First-principles data

Formula	System	Method	Remark	Result
zinc blende AlN with Sc on 50% of the cation sites	stress-free, one quasi-random Al24Sc24N48 cell	r2SCAN+rVV10	-	Bader charge of Al (average) 2.48 e; Bader charge of Sc (average) 1.86 e; Bader charge of N (average) -2.17 e
elemental silicon	Sn_i diffusion, path: the lowest for long-range travel, charge +2	PBEsol	the same calculation in r2SCAN missed its lab check	minimum eigenvalue of ΔPij = Pij(saddle) − ⟨Pij(ground state)⟩, averaged over orientations, P being the elastic dipole tensor (positive for expansion) -4.9 eV; second-largest eigenvalue of the migration dipole tensor P_sad − ⟨Pgs⟩, ground state averaged over its orientations, positive sign for dilation -4.9 eV; highest principal value of the activation elastic dipole tensor (saddle point minus orientation-averaged ground state, positive for expansion) 0.5 eV
gaseous PbOCl2⁺	doublet, cation of: dichlorooxolead	ωB97X-D3(BJ)	-	r(Pb-O) 2.021 Å; Pb–Cl distance (center to ligand) 2.292 Å; chlorine–lead–chlorine angle 124 deg; Cl-Pb-O bond angle 118 deg
InGaZnO4 in the amorphous state	O atom (bonded to 2 In and 2 Zn; 2.68 Å from the defect) at interstitial H (charge -1; as H on metal; nearest metals Zn at 1.7 Å, In at 1.8 Å, Zn at 2.8 Å, In at 2.8 Å and Ga at 2.9 Å)	r2SCAN	not checked against measurements; a learned potential made the glass; usually not the lowest form at this charge; without the cell's charged background, about 0.2 eV higher per unit of positive charge; with the core hole its sign may differ	initial-state O 1s core-level binding energy shift relative to the O average in the defect-free film -0.38 eV; initial-state contribution to the O 1s binding energy shift, referenced to the same atom with no defect present -0.09 eV
SiH2Br adsorbed on the Mo(111) surface	-	rev-vdW-DF2	some starts fell apart, so it may be short-lived	shortest adsorbate-to-substrate Si–Mo bond distance 2.42 Å; shortest adsorbate-to-substrate H–Mo bond distance 1.97 Å; shortest adsorbate-to-substrate Br–Mo bond distance 2.66 Å; longest Si–H bond in the adsorbed species 1.61 Å; Si–Br bond length in the adsorbate 2.49 Å
amorphous In-Zn oxide (In:Zn = 1:3)	Zn atom (bonded to 5 O; 3.84 Å from the defect) at an O vacancy (charge 0; the missing O was bonded to 1 In and 3 Zn; nearest metals Zn at 1.8 Å, Zn at 1.8 Å, Zn at 1.8 Å, In at 2.2 Å and Zn at 3.1 Å)	r2SCAN	such values missed their lab check; a learned potential made the glass; includes a lasting rearrangement of the glass	⁶⁷Zn quadrupole coupling constant (C_Q) 19.6 MHz; EFG tensor asymmetry 0.58
cleavage of hydrogen from surface-bound HCHO, with HCO and H both staying adsorbed, on θ-CuAl2(001) terminated by aluminum	-	harmonic transition-state theory on RPBE//rev-vdW-DF2	-	log10 of the rate constant of the forward reaction in s⁻¹ at 200 °C -0.3; log10 of the rate constant of the forward reaction in s⁻¹ at 300 °C 2.2; log10 of the rate constant of the forward reaction in s⁻¹ at 400 °C 3.9; log10 of the reverse rate constant in s⁻¹ at 300 °C, per site at unit coverages 5.9; log10 of the reactive sticking probability at 300 °C -0.1
oxygen-deficient HfO2 in the antipolar Pbca phase, with 1.56% of oxygen sites empty and no charge compensation	clamped to the polar phase's (111) plane at 0% biaxial strain, in its own lowest orientation, Hf32O63 cell	HSE06 on r2SCAN+rVV10 geometries	not checked against measurements	top of the occupied states relative to that of the polar orthorhombic Pca2_1 film, anion-aligned -0.02 eV; conduction-band-minimum shift from the polar Pca21 film's value, anion-aligned -0.02 eV